Simulation summary

* the reaction TiI4* → TiI3* + I* on Al-terminated Al3Ti(110) precovered with 17.9 Ti per nm², 1.4 nm² cell: rev-vdW-DF2 (remark: the program warned about an electronic state) transition-state Ti–I bond length for the bond being broken 3.40 angstrom, abs(ν_imag) at the TS, rigid slab 19 cm^-1, ZPE difference between transition state and initial state -0.01 eV